Simulation summary

Crystal; Space group; Functional; Remark; Heat of formation [eV per atom]
NiPdAu7; P-31m, trigonal; r2SCAN meta-GGA; -; 0.0
Sc6Ru3Rh2; Immm, orthorhombic; DFT (PBEsol); -; -0.6
CuIn2PSe2; I-4m2, tetragonal; WC; doubtful: it includes the strain energy of another functional's geometry; -0.3
Cs4AsI; Imma, orthorhombic; DFT (PBEsol); -; -0.8
SnCdSeTe; R3m, rhombohedral; rVV10; -; -0.4
Lu4Si3GeO14; R-3m; MACE-MPA-0 (machine-learned potential); -; -3.2
Nb3Mo2Al; P4/mmm, tetragonal; DFT-LDA; doubtful: it includes the strain energy of another functional's geometry; -0.1
TaMoCo5Cu; P4/mmm, tetragonal; DFT-LDA; doubtful: it includes the strain energy of another functional's geometry; -0.1
Al3InS4F4; P3m1, trigonal; GAM; doubtful: it includes the strain energy of another functional's geometry; -1.6
C28H26Ge2; P-1, triclinic; DFT-LDA; doubtful: it includes the strain energy of another functional's geometry; 0.1
SrLi6F8; R-3, rhombohedral; PET-MAD-S 1.6 (machine-learned potential); -; -3.3
Sc5Bi4Se; I4/mmm, tetragonal; SevenNet-0 (machine-learned potential); -; -0.9
Pt5Ti2Al7; Cmmm, orthorhombic; r2SCAN meta-GGA; -; -0.9
SrPdFeAs2; F222, orthorhombic; r2SCAN meta-GGA; -; -0.7
AgLiAl2Te4; I-4; HSE06 hybrid DFT; doubtful: it includes the strain energy of another functional's geometry; -0.7
MgZn3Te4; P-43m; BLYP; doubtful: it includes the strain energy of another functional's geometry; -0.6
SnF2O3S2; P3121; rev-vdW-DF2; -; -1.3
Hg8Se3Te5; P3m1; r2SCAN meta-GGA; -; -0.2
RhNiAl2; Pmma, orthorhombic; PET-OMat-S (machine-learned potential); -; -0.8
Al4N3P; Amm2; RPA@r²SCAN; -; -1.1
HfTa3O6; R-3, rhombohedral; r2SCAN meta-GGA; -; -2.9
SrAuCuGe2; I-4m2, tetragonal; LAK; doubtful: it includes the strain energy of another functional's geometry; -0.4
Pb2SnZrO6; P4/mmm, tetragonal; DFT (PBEsol); -; -2.0
LuCuMgAs2; P3m1, trigonal; PBEsol+D3; doubtful: it includes the strain energy of another functional's geometry; -0.8
Ti2VSi2; P4/mbm, tetragonal; SCAN+rVV10; -; -0.7
Pt4In3Ga; I4/mmm, tetragonal; r2SCAN meta-GGA; -; -0.5
FeNiLi2; P4mm, tetragonal; DFT (PBEsol); -; 0.1
Co3AlCu3; Imm2, orthorhombic; DFT (PBEsol); -; 0.0
Ag2CuSiTe4; I-42m; MACE-MPA-0 (machine-learned potential); -; -0.1
Sc3Ga; Pm-3m, cubic; DFT-LDA; -; -0.4
LaInWO6; P312, trigonal; r2SCAN meta-GGA; -; -2.6
UCoGa5; P4/mmm, tetragonal; r2SCAN meta-GGA; -; -0.3